Computed values

gaseous Co(CO)2(NO)(NH3) (name: amminedicarbonyl(nitrosyl)cobalt) was studied in ωB97M-V//ωB97X-D3(BJ) (remark: not checked against measurements; spin-contaminated; the ion is at best metastable), where its adiabatic electron affinity equals 0.34 eV and its anion vertical detachment energy equals 0.97 eV.

an N vacancy near the interface of Si$_{3}$N$_{4}$ deposited on the polar faces of GaN (4.0 Å into the amorphous Si3N4 from interface 2, the N face, (000-1), of GaN against Si3N4, at a site bonded to 3 Si) was studied in hybrid DFT (HSE06) (remark: one site in one model; the defect moves or rebonds away from this site; this method missed its lab check), where its transition level above valence band of GaN (+1/-1) equals 3.14 eV, its transition level below conduction band of GaN (+1/-1) equals 0.07 eV, its transition level above valence band of amorphous Si3N4 (+1/-1) equals 2.75 eV and its transition level below conduction band of amorphous Si3N4 (+1/-1) equals 1.70 eV.

A silver-for-indium substitution in ZB InP (charge -2, no free-carrier scattering, 1e20 defects/cm³) was studied in PBEsol (partly with r2SCAN force constants) + T-matrix and Boltzmann transport (remark: the same calculation in r2SCAN missed its lab check on dopants that give free carriers; the defect's scattering is probably a little low; the change in the bonds probably reaches beyond the atoms calculated), where its lattice thermal conductivity at 300 K (free paths limited by boundaries to 20 nm) equals 3.65 W/(m K), its lattice thermal conductivity at 300 K (free paths limited by boundaries to 100 nm) equals 8.11 W/(m K) and its lattice thermal conductivity at 300 K (free paths limited by boundaries to 1000 nm) equals 16.9 W/(m K).

Within transition-state theory on rev-vdW-DF2//r2SCAN+rVV10, (2,4-dimethylpentadienyl)(ethylcyclopentadienyl)ruthenium adsorbed on a full inhibitor layer of trimethoxy(propyl)silane (bound by Si(nPr)(OMe)3 → SiC6H15O3* + ½ H2; 1.9 per nm²), less one molecule per cell, on pristine Ru(0001) (1.57 nm² cell, gas at 10 Pa) (remark: not checked against measurements; with estimated vibrations) is found to have a log10 of the equilibrium fractional coverage by the intact molecule, ignoring reactions (250 °C) of -3.6.